Compound; Space group; System; Theory; Remark; Isotropic ²⁹Si hyperfine coupling a [MHz]; Axial ²⁹Si hyperfine coupling b (A∥ = a + 2b) [MHz]
HfSiO4; I41/amd; Co on Hf's site, charge -1, spin 2, about C2v symmetry, nucleus: Si with 4 O at 1.61 to 1.62 Å, 2.79 Å from the atom with the most spin; r²SCAN on HSE06 geometries; the isotropic part lacks core polarization; 3.14; -0.55
diamond cubic Si; Fd-3m; Zn on Si's site next to interstitial Cr, charge -1, spin 5/2, about C3v symmetry, nucleus: Si with 3 Si at 2.34 to 2.38 Å, 1 Zn at 2.45 Å and 1 Cr at 2.68 Å, 2.68 Å from the atom with the most spin, mean of 3 alike; PBEsol on HSE06 geometries; "rough, as it's sensitive to the k-mesh; the isotropic part lacks core polarization"; 5.33; -1.94
4H-SiC; P63mc; Mg on Si's site next to Mg on Si's site, 4H polytype, charge -1, spin 3/2, on the hexagonal site of Si and the quasi-cubic site of Si, about C1 symmetry, nucleus: Si with 4 C at 1.81 to 1.89 Å, 3.89 Å from the atom with the most spin; HSE06; the isotropic part lacks core polarization; 11.3; -0.45
zincblende Si0.5Ge0.5; F-43m, cubic; vanadium interstitial, an ordered alloy, charge 0, spin 1/2, about C3v symmetry, nucleus: Si with 4 Ge at 2.38 to 2.42 Å and 1 V at 2.53 Å, 2.53 Å from the atom with the most spin; HSE06; "the ground state is unsure; the isotropic part lacks core polarization"; 41.1; 0.29
β-N4Si3; P6_3/m, hexagonal; Ir interstitial, charge +2, spin 1/2, about Ci symmetry, nucleus: Si with 4 N at 1.71 to 1.78 Å, 2.8 Å from the atom with the most spin, mean of 2 alike; r²SCAN on HSE06 geometries; the isotropic part lacks core polarization; -0.59; -0.64
α-quartz O2Si; P3_221, trigonal; S–Ga defect pair (S(O)–Ga(Si)), charge 0, spin 1/2, about C1 symmetry, nucleus: Si with 3 O at 1.59 to 1.60 Å and 1 S at 2.12 Å, 2.12 Å from the atom with the most spin; DD-PBE0 on HSE06 geometries; the isotropic part lacks core polarization; 26.0; 0.59
sapphire (Al2O3); -; Si–Si defect pair (Si(Al)–Si(Al)), charge +1, spin 1/2, about C1 symmetry, nucleus: Si with 3 O at 1.70 to 1.73 Å, part of the defect and with the most spin; PBEsol on HSE06 geometries; "this charge is never the stable one; the isotropic part lacks core polarization"; -2216; -40.6
zircon (O4SiZr); -; vacancy–vacancy defect pair (V(Si)–V(O)), charge -1, spin 1/2, about C1 symmetry, nucleus: Si with 4 O at 1.62 to 1.63 Å, 5.49 Å from the atom with the most spin; DD-PBE0 on HSE06 geometries; "this charge is never the stable one; the isotropic part lacks core polarization"; -0.56; -0.18
monoclinic ZrO2; P21/c; Cl on O's site next to Si on Zr's site, charge 0, spin 1/2, on the O site with 3 Zr at a mean 2.09 Å, about C1 symmetry, nucleus: Si with 5 O at 1.72 to 1.86 Å and 1 Cl at 2.35 Å, part of the defect, 4.67 Å from the atom with the most spin; HSE06; "this charge is never the stable one; the isotropic part lacks core polarization"; -0.16; -0.07